Computed values

DFT-r2SCAN gives body-centered cubic V a density of states within about 0.4 eV of the Fermi level of 1.614 states/eV per atom.
DFT-PBEsol gives TiNb2Si6 [C222] a volume of 14.2 Å³/atom.
vdW-DF2 gives a Cd atom occupying an In lattice site (Cd_{In}) (12-fold site) in monoclinic Ag₇Cu₂In₃ [Pm] (1 out of 9) (remark: doubtful: it includes the strain energy of another functional's geometry) a substitution energy of -0.10 eV.
DFT-HSE06 gives a neutral N antisite on the P site (N_{P}) in orthorhombic GaAl₃N₃P [Amm2] (periodic cell with 64 atoms) a calculated widest gap near the Fermi level of 0.542 eV and a calculated gap between filled and empty levels of 0.542 eV.